[DFT (PBEsol)] In5AlP4As2 in Cm, +3% biaxial strain in the (001) plane, other dimensions held: average distance from each atom to its closest neighbor = 2.545 Å, minimum distance from As to its nearest neighbors = 2.527 Å, distance from arsenic to the furthest atom in its first coordination sphere = 2.665 Å